Simulation summary

PET-OMat-S (machine-learned potential) run on cubic CrFe4Co [F-43m], in the unit cell of CrFe4Pd finished: lowest zone-center optical phonon frequency (negative if imaginary) = 79.56 1/cm